Calculated properties

[r2SCAN meta-GGA] C15 YIr2 (No. 227): net magnetic moment μ = 0.00 μB per atom
[r²SCAN+rVV10] La3 Sb1 Si1 (No. 62) (remark: the magnetic order is undecided): net magnetic moment μ = 0.20 μB per atom
[r2SCAN meta-GGA] Ag1 Cd3 (No. 187): net magnetic moment μ = 0.00 μB per atom
[r²SCAN+U] Fe4 O9 Ti2 (No. 1) (remark: the magnetic order is undecided): net magnetic moment μ = 0.53 μB per atom
[r2SCAN meta-GGA] Co1 Fe2 (No. 139): net magnetic moment μ = 2.48 μB per atom
[r²SCAN+U] Fe1 O4 Rh1 Zn1 (No. 74): net magnetic moment μ = 0.00 μB per atom
[r2SCAN meta-GGA] La2NiSn6 (Amm2): net magnetic moment μ = 0.00 μB per atom
[r2SCAN meta-GGA] Hf1 Nb1 O4 (No. 109): net magnetic moment μ = 0.00 μB per atom
[r2SCAN meta-GGA] Co5 Ga6 Mn1 (No. 71): net magnetic moment μ = 0.00 μB per atom
[r2SCAN meta-GGA] Mo1 N6 Ti5 (No. 164): net magnetic moment μ = 0.00 μB per atom
[r²SCAN+rVV10] Rb3SeF (Pm-3m): net magnetic moment μ = 0.00 μB per atom
[r2SCAN meta-GGA] Hf4TiN5 (R-3m): net magnetic moment μ = 0.00 μB per atom
[r2SCAN meta-GGA] β-V2N (P-31m): net magnetic moment μ = 0.00 μB per atom
[r2SCAN meta-GGA] LaRe2Si2 (Imma): net magnetic moment μ = 0.00 μB per atom
[r2SCAN meta-GGA] Fe1 Mg2 Nd1 O6 (No. 7) (remark: 4f moments left out): net magnetic moment μ = 0.00 μB per atom
[r2SCAN meta-GGA] Cu1 Y3 (No. 62): net magnetic moment μ = 0.16 μB per atom